| Crystal | Space group | System | Functional | Remark | Isotropic hyperfine constant a(²⁹Si) [MHz] | Anisotropic part b of the silicon-29 hyperfine interaction (where A∥ = a + 2b) [MHz] |
|---|---|---|---|---|---|---|
| diamond cubic Si | Fd-3m, #227 | substitutional In atom neighboring a substitutional Zn atom, charge 0, spin 1/2, about Cs symmetry, nucleus: Si with 4 Si at 2.36 to 2.37 Å, 3.82 Å from the atom with the most spin, mean of 2 alike | r²SCAN on HSE06 geometries | the cell is far too small for this state; the isotropic part lacks core polarization | -6.18 | -2.36 |